Crystal, Symmetry, System, Functional, Formation enthalpy [eV]
hexagonal LiMgPt4, "P-6, No. 174", "neutral Mg-on-Li antisite defect (Mg(Li)), 36-atom cell, from the pure elements", PET-OMAD-S (machine-learned potential), -0.26